DFT results

| compound | space group | case | method | result |
|---|---|---|---|---|
| ordered Co2NiAl0.5In2.5 | I4/mmm | - | HSE06 | E_form 0.09 eV atom⁻¹ |
| YGaAl3N5 | Imm2 | +0.5% biaxial strain in the (100) plane | r2SCAN | a-axis lattice constant 3.220 angstrom; lattice parameter b 3.245 angstrom; lattice parameter c 23.03 angstrom; theoretical density 4.273 g/cm^3; average nearest-neighbor distance 1.955 angstrom; shortest Y–neighbor distance in the first coordination shell 2.209 angstrom |